First-principles data

With HSE06 + spin-orbit coupling, we obtain for the Si<sub>0.21875</sub>Ge<sub>0.78125</sub>–Si<sub>0.375</sub>Ge<sub>0.625</sub> heterointerface (substrate: Si(001)) a conduction band discontinuity ΔE<sub>c</sub> (positive if higher in the second layer) of -0.061 eV, a valence band discontinuity ΔE<sub>v</sub> (positive if higher in the first layer) of 0.164 eV, a calculated E<sub>g</sub>(first layer) of 0.590 eV and a calculated E<sub>g</sub>(second layer) of 0.693 eV.

Calculations on Hf(10-10) grown on LaSb(100) with r2SCAN+rVV10 yield an interfacial work of separation of 2.07 J/m2, a shortest nearest-neighbor distance across the interface of 3.00 Å and a junction contact potential of 0.09 eV.